Sb_Si defect 4.6 Å beneath the Si/Ti-terminated (131) surface of C54 TiSi$_2$, axes a < b < c | rev-vdW-DF2 | height of Sb relative to the top atomic plane of the clean surface: -4.52 Å | deviation of the antimony atom from the regular lattice position: 0.06 Å | r(Sb–nearest Ti): 2.62 Å | r(Sb–nearest Si): 2.71 Å | Bader charge on Sb: -0.49 e | largest shift in a host atom's position: 0.24 Å
clean Rh(111) surface, surface Rh atom (bonded to 9 Rh, and to Cl of the adsorbate; level with the adsorbate-free surface's top heavy atom; one of 3 alike) beside intact adsorbed SiHCl3, coverage 1.01 per nm² | PBEsol ΔSCF on r2SCAN+rVV10 geometries (remark: its lab check passed, but had no case like this; at best metastable, as a reacted form is lower) | E$_B$(Rh 3d5/2) (E$_F$ = 0, calibrated to one experimental line): 306.78 eV | binding energy offset of the rhodium 3d5/2 photoemission peak from the substrate's own peak: -0.44 eV
Al(C$_2$H$_5$)$_2$F(ads) → Al(C$_2$H$_5$)F(ads) + C$_2$H$_5$(ads) on Al-terminated ZrAl3-type ZrAl$_3$(110) | RPBE//rev-vdW-DF2 (remark: this method puts whole depositions too far uphill) | ΔE$_{rxn}$ (species adsorbed separately): -0.19 eV
amorphous In-Ga-Zn oxide (In:Ga:Zn = 3:1:1), In atom (bonded to 5 O; to 6 O without the defect; 2.62 Å from the defect) at an O vacancy holding one H (charge +1; as H on metal; the missing O was bonded to 4 In; nearest metals In at 2.1 Å, In at 2.2 Å, In at 2.6 Å, In at 2.6 Å and In at 3.7 Å) | r2SCAN (remark: such values missed their lab check, which had only other elements; a learned potential made the glass) | ¹¹⁵In nuclear quadrupole coupling constant (C_Q): -199 MHz | EFG asymmetry parameter η: 0.84
amorphous In-Ga-Zn-O (In:Ga:Zn = 2:1:3), Zn atom (bonded to 4 O; 3.04 Å from the defect) at an O vacancy holding one H (charge +1; as H on metal; the missing O was bonded to 2 In and 1 Ga; nearest metals In at 2.1 Å, In at 2.3 Å, Ga at 2.7 Å, Zn at 3.0 Å and Ga at 3.2 Å) | LAK on r2SCAN geometries (remark: such values missed their lab check; a learned potential made the glass; includes a lasting rearrangement of the glass) | C_Q (e²qQ/h) of ⁶⁷Zn: 24.5 MHz
NH$_3$ adsorbed on Ir(211) already carrying 9.1 NH adsorbates per square nanometre, 1.09 nm² cell | r2SCAN+rVV10//rev-vdW-DF2 (remark: the same calculation in rev-vdW-DF2 missed its lab check on clean surfaces) | surface binding energy of the adsorbate, E$_b$ (negative if bound): -1.08 eV | ΔΔE_ads vs. clean surface (positive = weaker binding): 0.55 eV
amorphous In-Zn oxide (In:Zn = 1:2), In atom (bonded to 5 O; 3.40 Å from the defect) at interstitial H (charge -1; as H on metal; nearest metals Zn at 1.6 Å, Zn at 1.8 Å, Zn at 2.5 Å, In at 2.9 Å and Zn at 3.3 Å) | r2SCAN (remark: not checked against measurements; a learned potential made the glass; usually not the lowest form at this charge; without the cell's charged background, about 0.2 eV higher per unit of positive charge; with the core hole its sign may differ) | initial-state In 1s binding energy relative to the average for indium in the defect-free film: 0.21 eV | defect-induced initial-state shift in the In 1s binding energy of the same atom: -0.06 eV
α-cristobalite SiO$_2$(101) surface with 4.9 single silanol groups/nm², reaction O-SiHCl2* + N2O → O-SiCl2(OH)* + N2 (oxidant's insertion; following O-H* + SiHCl3 → O-SiHCl2* + HCl; the grafted Si is bonded to one O of the surface), 1.63 nm² cell | HSE06-D3(BJ)//r2SCAN+rVV10 with a CCSD(T) cluster correction (remark: not checked against measurements) | E(TS) − E(adsorbed reactants): 2.10 eV | saddle-point energy relative to the reactant asymptote: 1.85 eV | reverse activation barrier E$_a$,r with respect to the adsorbed products: 6.40 eV | overall E$_a$ (max. rise from any state to a later state, incl. desorption): 2.10 eV
α-tellurium dioxide, selenium incorporated on the oxygen sublattice ($\mathrm{Se_{O}}$) | DD-RSH-CAM | closest selenium–tellurium distance, charge state -2: 2.45 Å | off-centre displacement of the Se atom at charge -2: 0.42 Å
the reaction Co(acac)2(g) + CH3CH2OH(g) → Co(s) + CH3CHO(g) + 4 C2H4(g) + 2 CO2(g), acac: acetylacetonate | ωB97M(2) with measured sublimation enthalpies (remark: the same calculation in ωB97M-V missed its lab check) | Δ$_r$H(298 K): 2.79 eV
bixbyite indium oxide, arsenic incorporated on the oxygen sublattice ($\mathrm{As_{O}}$), charge +2, spin 1/2, about C1 symmetry, nucleus: In with 6 O at 2.10 to 2.24 Å, 3.27 Å from the atom with the most spin | HSE06 (remark: this charge is never the stable one; the isotropic part lacks core polarization) | ¹¹⁵In isotropic hyperfine constant: 19.5 MHz | ¹¹⁵In anisotropic HF coupling A$_{aniso}$ (A∥ = A$_{iso}$ + 2A_aniso): 1.93 MHz
amorphous Al2SiO5, reaction Al-O + HCl → Al-Cl + H-O of one molecule with one Al-O bond, at one 1.92 Å bond picked for a low transition state, with the attacked Al bonded to 5 O, and the leaving O to 3 Al at angles of 124° and 127° to the bond | transition-state theory on r2SCAN+rVV10 (remark: not checked against measurements; a learned potential made the glass; the search is unsure in glasses with a metal; no tunnelling or back reaction) | log10 of the reaction rate constant k in s⁻¹ at 400 °C, starting from the molecular precursor state beside the bond: 10.2 | log10 of the number of reactions per bond per second at 400 °C when equilibrated with the gas at 1 bar: 7.5 | log10 of the reaction rate constant k in s⁻¹ at 900 °C, starting from the molecular precursor state beside the bond: 11.3 | log10 of the number of reactions per bond per second at 900 °C when equilibrated with the gas at 1 bar: 6.8
InAl7N8 (Cm), Ce on In's site, an ordered alloy | HSE06 (remark: not checked against measurements) | PL band width W(300 K) for hole capture by the 0 state: 0.61 eV
nitrided SiO2 on Si0.75Ge0.25(110) strained to Si, Si dangling bond (backed by three O) (charge +1; 5.7 Å into the amorphous SiO2 from the interface; nearest its centre are Si at 0.0 Å, O at 1.5 Å and O at 1.5 Å) in a stack | PBEsol on HSE06 geometries (remark: atoms' shifts narrowly missed their lab check; one small model of the interface) | initial-state Si 2p binding energy shift due to the defect, for a single atom 0.0 Å from the defect centre: 2.98 eV | initial-state O 1s BE shift due to the defect for the atom with the 3rd highest of 3 distinct values 1.5 Å from its center: 2.15 eV | initial-state O 1s core-level shift (CLS) in binding energy due to the defect for a single atom at 1.5 Å from its centre (2nd highest in value of 3 inequivalent sites there): 2.24 eV | initial-state O 1s core-level shift (CLS) in binding energy due to the defect for a single atom at 1.5 Å from its centre (highest in value of 3 inequivalent sites there): 2.33 eV | defect-induced initial-state Si 2p binding-energy shift averaged over 2 atoms 3.1 Å from the defect center (lower-valued of 2 site types at that distance): 1.08 eV | change in Si 2p binding energy on introducing the defect (initial-state model, single atom, higher in value of 2 kinds of site 3.1 Å from the defect centre): 1.16 eV
amorphous gallium zinc oxide with an atomic Ga:Zn ratio of 1:5, Ga atom (bonded to 4 O at 1.80 to 1.93 Å), defect-free, quenched sample 7 | r2SCAN with semicore states (remark: such values missed their lab check; a learned potential made the glass) | gallium-71 quadrupolar coupling C_Q: 37.5 MHz
amorphous gallium zinc oxide with an atomic Ga:Zn ratio of 5:1, O atom (neighbours Ga at 1.80 Å (which has 4 O), Ga at 1.83 Å (5 O), Zn at 2.07 Å (4 O)), defect-free, quenched sample 4, 1 eV broadening, energy scale calibrated to ZnO's measured peak | r2SCAN with a full core hole (remark: not checked against measurements; a learned potential made the glass) | O K-edge XAS peak cross-section (1st of 3 peaks): 1.02 Mb | maximum cross-section σ$_{max}$ of O K-edge absorption peak 2 of 3: 0.82 Mb | O K-edge NEXAFS cross section at the 3rd of 3 maxima: 0.43 Mb
Mo (molybdenum) (Im$\bar{3}$m, cubic), ordered Nb-for-Mo substitution (1 per 16 Mo sites), neutral Mo15Nb cell of symmetry Pm-3m, in tension along [100], other stresses relaxed | r2SCAN | dilatation at 15% applied strain in tension: 5.8 % | dilatation at 17.5% applied strain in tension: 6.0 %
amorphous Ga-Zn-O (Ga:Zn = 2:1) containing one interstitial H$_2$ molecule | HSE06 (remark: a learned potential made the glass; not checked against measurements) | std. dev. among sites neighboring voids of the lowest single-hop E$_a$ for H$_2$ migration (charge 0): 0.38 eV
Sc-doped antipolar orthorhombic Pbca HfO$_2$ with 6.25% Sc on the cation sites and 1.56% charge-compensating O vacancies on the O sites, clamped to the polar phase's (111) plane at 0% biaxial strain, in its own lowest orientation, one quasi-random Hf30Sc2O63 cell | r2SCAN (remark: not checked against measurements) | energy above the polar Pca2_1 film: -11.1 meV per formula unit
gaseous BH2(NHtBu), name: (tert-butylamino)borane | G0W0@ωB97X-D3(BJ)//ωB97X-D3(BJ) (remark: not checked against measurements) | electron binding energy of occupied level 14, numbered downward from the highest with degenerate levels taken together: 22.6 eV | electron binding energy of occupied level 15, numbered downward from the highest with degenerate levels taken together: 24.7 eV | electron binding energy of occupied level 16, numbered downward from the highest with degenerate levels taken together: 28.1 eV
a 5-atom Mn cluster on hydroxylated monoclinic HfO2(-111), with 2.3 terminal OH and 2.3 bridging OH per nm² | r2SCAN+rVV10 (remark: this method missed its lab check; reactions weren't searched for, so a lower one may exist) | energy of a surface-bond-breaking form relative to the ground-state intact form: -0.95 eV
wurtzite Al$_{0.67}$Sc$_{0.33}$N(0001) capacitor with short-circuited Mo(110) electrodes, 8 cation planes thick, ordered alloy with zigzag chains of the rarer cation, bcc Mo strained to fit the film, abrupt single-domain model, with Nb in place of the metal of the electrode's first plane at its top interface, polarized away from the top interface | LDA on r2SCAN+rVV10 geometries (remark: not checked against measurements) | shift of the electron Schottky barrier at the upper interface relative to the unmodified interface: -0.32 eV
ZrO$_2$ (polar orthorhombic, No. 29) doped with Y on 6.25% of cation sites and H on 3.12% of anion sites, stress-free, one quasi-random Zr30Y2O62H2 cell, uniform polarization reversal through the tetragonal structure | r2SCAN (remark: the same calculation in r2SCAN+rVV10 missed its lab check; real films switch at far lower fields) | intrinsic coercive field from max. dE/dP along the path, forward switching: 8.3 MV/cm | E$_c$,int from the path's maximum slope, backward direction: 7.1 MV/cm
gaseous Se(OH)(OtBu)⁺, doublet, cation of: (tert-butoxo)(hydroxo)selenium | ωB97X-D3(BJ) | energy of zero-point vibrations: 3.805 eV
hydrogenated a-SiC containing 42 atom % H (Si$_{40}$C$_{44}$H$_{60}$ supercell), reaction Si-CH3 + HBr → Si-Br + CH4 of one molecule with one Si-CH3 bond, at one 1.89 Å bond picked as typical, with the attacked Si bonded to 3 C and 1 Si, and the leaving C to 3 H and 1 Si at angles of 107°, 107° and 119° to the bond | r2SCAN on r2SCAN+rVV10 geometries (remark: not checked against measurements; the glass is a bond-switching model) | encounter complex energy relative to the infinitely separated molecule and glass: -0.23 eV
aqueous conversion of [Cd(C2H7O7P2)(H2O)4]⁺ (octahedral, singlet, ligand bound by 1 alcohol OH and 1 phosphoryl O, protonated at coordinated alcohol O and phosphoryl O ×3) to [Cd(C2H7O7P2)(H2O)5]⁺ (octahedral, singlet, ligand bound by 1 phosphoryl O, protonated at alcohol O and phosphoryl O ×3), balanced by liquid water; ligand, in any protonation state: 1-hydroxyethane-1,1-diphosphonate | PBE0-D3(BJ)/SMD//B3LYP-D4 with no outer waters (remark: not checked against measurements) | ΔG⦵ at 25 °C: 5.7 kJ/mol
the reaction MoF6* → MoF5* + F* on Si-terminated Mo3Si(110) precovered with 8.9 Si per nm², 1.35 nm² cell | harmonic transition-state theory on RPBE//rev-vdW-DF2 (remark: may be too fast, as any rise to the separated fragments isn't counted; further bonds break past the saddle) | log10 of the forward rate constant in s⁻¹ at 200 °C: 8.0 | log10 of the forward rate constant in s⁻¹ at 300 °C: 8.7 | log10 of the forward rate constant in s⁻¹ at 400 °C: 9.2 | log10 of the reactive sticking coefficient at 300 °C: 0.0
an O vacancy with added N near the interface of amorphous HfO2 on amorphous In3GaZn2O8, 6.4 Å into the amorphous In3GaZn2O8 from interface 1 | HSE06 (remark: one site in one model; the glass itself may hold the carrier; the defect moves or rebonds away from this site; includes a wider rearrangement of the stack; its depth differs with its charge; this method missed its lab check) | E$_t$ − E$_v$ (+4/+2), a-In$_3$GaZn$_2$O$_8$: 1.34 eV
hafnon (hafnium silicate), phosphorus–aluminum complex ($\mathrm{P_{Si}}$–$\mathrm{Al_{Si}}$), charge 0, atom: P with 4 O at 1.54 to 1.55 Å, part of the defect | r2SCAN ΔSCF (remark: such values missed their lab check, which had only other elements) | ΔE$_B$(P 2p) relative to P_Si (q = +1): -0.30 eV | initial-state contribution to the P 2p core-level shift relative to substitutional P on the Si site in charge state +1: -0.30 eV | P 2p XPS shift due to final-state effects (referenced to phosphorus substituting for silicon in the +1 charge state): 0.00 eV
unsupported (101) nanosheet comprising 6 cationic layers of t-ZrO$_2$ (P42/nmc), indexed on a 3.6 × 3.6 × 5.2 Å cell, bare, doped with 2 Nd for Zr and 1 O vacancy per 45 Å² cell, dopants in the second cation layer | r2SCAN+rVV10 (remark: not checked against measurements) | neodymium dissolution energy (hexagonal Nd$_2$O$_3$ in, monoclinic ZrO$_2$ out): -0.465 eV per Nd | change in E$_{vac}$(dopant side) − E$_{vac}$(far side) due to doping: -1.21 eV
elementary step Co(CO)$_2$* → Co(CO)* + CO* on CoAl(110) (Al/Co termination) precovered with 6.6 Al(CH$_3$) per nm², 0.91 nm² cell | r2SCAN+rVV10//rev-vdW-DF2 (remark: this method puts whole depositions too far uphill; the layer rearranges into a higher form than its reference, and a lower one may exist; an adsorbed state may be short-lived; the slab's lower magnetic state isn't used) | ΔE$_{rxn}$ (species adsorbed separately): -0.88 eV
Sc-site W at the Σ11 (113) symmetric grain boundary ([1$\bar{1}$0] tilt axis) of L12-type Al$_3$Sc, one solute atom per 1.11 nm² | PBEsol (remark: not checked against measurements) | ΔW$_{sep}$ per solute atom (Rice-Wang), solute at the most stable site of either fracture surface, negative for embrittlement: 0.20 eV